DFT results

Q: What does LAK on r2SCAN geometries give for an O atom (bonded to 1 In and 2 Ga; to 1 In, 2 Ga and 1 Zn without the defect; 2.63 Å from the defect) at interstitial H (charge -1; as H on metal; nearest metals Zn at 1.6 Å, In at 1.8 Å, In at 3.4 Å, In at 3.4 Å and Zn at 3.4 Å) in a-InGaZnO4 (cooling rate 3 K/ps) (remark: such values missed their lab check; a learned potential made the glass; usually not the lowest form at this charge; includes a lasting rearrangement of the glass)?
A: The ¹⁷O NMR quadrupolar coupling parameter C_Q is 4.11 MHz.